Simulation summary

Calculations on the Nb_Mo defect in beta-Mn-type Mo₃Al₂C (1 out of 12) with DFT (PBEsol) (remark: doubtful: the cells may differ in a second way, such as a distortion that only some of them made, so their differences needn't come from the stated change) yield a density of states within about 0.4 eV of the Fermi energy of 0.616 states/eV per atom.
With HISS, we obtain for monoclinic Fr₂AlSb₂ [#15] (remark: doubtful: the average over energy may be far from the value at the Fermi level itself, and can even change the other way) a density of states within about 0.4 eV of the Fermi energy of 0.685 states/eV per atom.
With DFT (PBEsol), we obtain for orthorhombic Mg₂CdY₃Cu₃ [#38] a density of states within about 0.4 eV of the Fermi energy of 0.792 states/eV per atom, a VRH shear modulus G of 26.98 GPa, a Young's modulus E in the Hill approximation of 71.76 GPa, a frequency of the highest optical mode at Γ in the computed cell of 266.2 cm-1, a mixing enthalpy with respect to P6̄2m MgYCu and P6̄2m CdYCu of -6.430 meV per atom and a Poisson's ratio (Hill) of 0.330.
With rev-vdW-DF2, we obtain for orthorhombic ordered Pd₅SnTe₀.₅Se₁.₅ [#38] a density of states within about 0.4 eV of the Fermi energy of 0.445 states/eV per atom and a mixing enthalpy with respect to I4/mmm Pd₅SnTe₂ and I4/mmm Pd₅SnSe₂ of -0.677 meV per atom.
With DFT (PBEsol), we obtain for the Fe_Ga defect in tetragonal AuGa₂Se₄ [#111] (1 out of 8) a density of states within about 0.4 eV of the Fermi energy of 0.388 states/eV per atom.
Calculations on orthorhombic Y₃WO₇ [#20] with vdW-DF2 yield a density of states within about 0.4 eV of the Fermi energy of 0.268 states/eV per atom.
Calculations on a neutral La-on-Sc antisite in La2ScZrAs4 [P2/m] (32-atom cell) with r2SCAN meta-GGA yield a density of states within about 0.4 eV of the Fermi energy of 0.276 states/eV per atom.
With vdW-DF-cx, we obtain for tetragonal RhCu₂Al₃ [#123] a density of states within about 0.4 eV of the Fermi energy of 0.327 states/eV per atom.
With HSE06 hybrid DFT, we obtain for gamma-Ti₃O₅ [#15] (remark: doubtful: a missing or small moment may come from starting with too little spin, or none) a density of states within about 0.4 eV of the Fermi energy of 0.109 states/eV per atom.
With DFT (PBEsol), we obtain for Zn substituting for Al in B2 NiAl [Pm-3m] (6.25% Zn) a density of states within about 0.4 eV of the Fermi energy of 0.451 states/eV per atom.
Calculations on the In_Ag defect (site 3 of 3) in rhombohedral Ag₃Cu₃Al [#160] (1 out of 12) with HSEsol yield a density of states within about 0.4 eV of the Fermi energy of 0.236 states/eV per atom.
Calculations on the Ag_Zn defect (4-fold site) in orthorhombic SrAu₂Zn₂ [#67] (1 out of 12) with DFT (PBEsol) yield a density of states within about 0.4 eV of the Fermi energy of 0.415 states/eV per atom.
Calculations on the V_As⁰ defect in cubic Yb₄As₃ (28 atoms/cell) with DFT (PBEsol) yield a density of states within about 0.4 eV of the Fermi energy of 0.355 states/eV per atom.
With DFT (PBEsol), we obtain for the Cd_Ga defect (site 1 of 3) in rhombohedral FeGa [#166] (1 out of 13) a density of states within about 0.4 eV of the Fermi energy of 0.743 states/eV per atom, a spin polarization around the Fermi energy of -33.78 %, a net spin magnetisation per cell of 24.35 Bohr magnetons and a largest local spin magnetic moment μ_spin of 2.165 Bohr magnetons.
With DFT-LDA, we obtain for VW3N4 [Pmm2] a density of states within about 0.4 eV of the Fermi energy of 0.511 states/eV per atom.
Calculations on PdGaO2 [P63/mmc] with DFT (PBEsol) yield a density of states within about 0.4 eV of the Fermi energy of 0.172 states/eV per atom.